Ta cluster of 6 atoms on β-Si3N4(10-10) carrying 4.5 NH2/nm² and 4.5 NH/nm², lowest-energy 3D or upright configuration | r2SCAN+rVV10 | minimum Ta–Ta distance within the cluster 2.46 angstrom | d_min to surface N 2.30 angstrom | Q_Bader of the cluster 0.32 e | sum of the Hirshfeld spin moments of the cluster atoms 0.3 μB | cluster–substrate binding energy excluding the relaxation of the detached cluster (positive = bound) 4.57 eV